Calculated properties

We ran HSE06@PBE on tetragonal Ru2Si3 (space group P-4c2) (+0.75% biaxial strain in the (001) plane) and found that its theoretical energy band gap is 0.74 eV. Experimentally, unstrained Ru2Si3 (tetragonal, P-4c2) has a band gap of 0.44 eV (high-temperature phase, above 1200 K, high-temperature resistivity).

When ordered Mg₀.₄Zn₀.₆O (space group Imm2, #44) (biaxially strained by +3% in the (010) plane) is calculated with r2SCAN, the cell volume per atom is 12.3 Å³ per atom.

We ran LDA on NbW2CN2 (space group P-6m2) (+2.4% uniaxial strain along [0001]) and found that its strain averaged over the two transverse directions is -0.534 %.

We ran PET-OMAD-S (machine-learned potential) on PbBi (space group Pm3̄m, #221) and found that its cell volume per atom is 30.1 Å³ per atom.

We ran MACE-MPA-0 (machine-learned potential) on Ca₃Zn₂O₅ (space group R3̄m, #166) and found that its cell volume per atom is 12.4 Å³ per atom.

We ran LDA on NaScZn₄N₄ (space group P2/m, #10) and found that its cell volume per atom is 10.9 Å³ per atom.

We ran MACE-MPA-0 (machine-learned potential) on a two-dimensional crystal of HfZrSn₂Se₈ (-2.4% in-plane uniaxial strain perpendicular to the shortest lattice vector) and found that its total energy per atom referenced to zero strain is 3.814 meV per atom and its uniaxial membrane stress (negative in compression) is -1.186 N/m.

When CuPt-ordered GaP₀.₅As₀.₅ (uniaxial strain ε = +1% along [112̄0]) is calculated with PBE0@PBE, the theoretical smallest direct gap is 2.043 eV. In experiments on GaP0.5As0.5 (alloy, F-43m), the smallest direct gap is 2.04 eV (polycrystal, 1e+17 carriers per cm³, 300 K, electroreflectance).